First-principles data

DFT-HSE06 predicts that a statistically disordered mixed crystal of IrAs₁.₅Sb₁.₅ (Im3̄, No. 204) has a computed band gap of 0.46 eV.
r²SCAN+rVV10 predicts that tetragonal Hf₂NbTe₂ (I4/mmm, No. 139) has a computed band gap of 0.00 eV.
DFT-r2SCAN predicts that tetragonal Ta₄NbC₄ (I4/m, No. 87) has a computed band gap of 0.00 eV.
DFT-HSE06 predicts that a statistically disordered mixed crystal of ZrₓTi₁₋ₓO₂ (x = 0.75) (P2₁/c, No. 14) has a computed band gap of 4.44 eV.
DFT-HSE06 gives a statistically disordered mixed crystal of InₓSb₁₋ₓP (x = 0.745) (F4̄3m, No. 216) (remark: The cell didn't keep the structure that is given, since its atoms moved up to 1.5 Å from their sites, so its values are those of a distorted form) a computed band gap of 0.91 eV.
DFT-r2SCAN predicts that orthorhombic GdY₇O₁₂ (I2₁2₁2₁, No. 24) has a computed band gap of 4.41 eV.
DFT-HSE06 gives a statistically disordered mixed crystal of Bi₂O₂Te₀.₅Se₀.₅ (I4/mmm, No. 139) (remark: The cell didn't keep the structure that is given, since the atoms of one kind of site moved 0.09 Å together, so its values are those of a distorted form) a computed band gap of 0.82 eV.
DFT-HSE06 predicts that a statistically disordered mixed crystal of Cu₃V₀.₅P₁.₅O₈ (P1̄, No. 2) has a computed band gap of 3.42 eV.
DFT-r2SCAN gives M'-type GdTaO₄ a computed band gap of 4.51 eV.
DFT-HSE06 gives a statistically disordered mixed crystal of HfₓMo₁₋ₓS₂ (x = 0.857) (P3̄m1, No. 164) a computed band gap of 0.69 eV.
DFT-HSE06 predicts that a statistically disordered mixed crystal of ScNbₓTa₁₋ₓO₄ (x = 0.35) (P2/c, No. 13) has a computed band gap of 5.37 eV.
DFT-HSE06 gives a statistically disordered mixed crystal of BaₓPb₁₋ₓTiO₃ (x = 0.381) (P4mm, No. 99) a computed band gap of 3.29 eV.